{"compound": "scandium tantalate (ScTaO4)", "space_group": "#115", "method": "GGA-PBEsol", "lowest zone-centre optic mode frequency (negative when imaginary) [cm-1]": -125.0}
{"compound": "Al4PAs3", "space_group": "#215", "system": "+1% uniaxial strain along [001]", "method": "GGA-PBEsol", "lowest zone-centre optic mode frequency (negative when imaginary) [cm-1]": 94.71}
{"compound": "TiCu", "space_group": "R-3m", "method": "EAM (force field)", "remark": "doubtful: it relaxed to a cell whose proportions differ from the given one's by over 8%", "lowest zone-centre optic mode frequency (negative when imaginary) [cm-1]": 117.3}
{"compound": "PtAgSn2", "space_group": "#164", "system": "on the lattice of PtCuSn2", "method": "PET-OMat-S (machine-learned potential)", "lowest zone-centre optic mode frequency (negative when imaginary) [cm-1]": 84.18}
{"compound": "B32 LiGa", "method": "WC", "lowest zone-centre optic mode frequency (negative when imaginary) [cm-1]": 184.3}
{"compound": "InGaAlN3", "space_group": "#9", "method": "SevenNet-0+D3(BJ) (machine-learned potential)", "lowest zone-centre optic mode frequency (negative when imaginary) [cm-1]": 119.4}
{"compound": "LaLuAl2O6", "space_group": "#6", "method": "SevenNet-0+D3(BJ) (machine-learned potential)", "lowest zone-centre optic mode frequency (negative when imaginary) [cm-1]": -163.0}
{"compound": "cubic K3Sb", "space_group": "Fm-3m", "system": "at 3 GPa", "method": "PET-OMAD-S (machine-learned potential)", "lowest zone-centre optic mode frequency (negative when imaginary) [cm-1]": 86.56}